## 180-degree domain wall lying in (010) in ferroelectric Pca21 Hf0.375Zr0.625O2, with the tetragonal pattern reversed and the polar layers in register, which is locally Pbca, one random arrangement of 168 sites
r²SCAN on r²SCAN+rVV10 geometries results
remark: not checked against measurements
domain wall energy: -19 mJ/m²

## 180-degree domain wall lying in (010) in ferroelectric Pca21 Hf0.964Si0.036O2, with the tetragonal pattern reversed and the polar layers in register, which is locally Pbca, one random arrangement of 168 sites
LDA on r²SCAN+rVV10 geometries results
remark: not checked against measurements
domain wall energy: -31 mJ/m²
mean domain-wall migration barrier for a flat wall moving one step, oxygen staying in its cation tetrahedron: 489 mJ/m²